Simulation summary

| Formula | Space group | Method | Remark | Energy of mixing ΔE_mix (reference states: Sc₃InN and Y₃InN, both in space group Pm3̄m) [meV/atom] |
|---|---|---|---|---|
| tetragonal InSc₂YN | P4/mmm, No. 123 | LDA | doubtful: it includes the strain energy of another functional's geometry | 28.76 |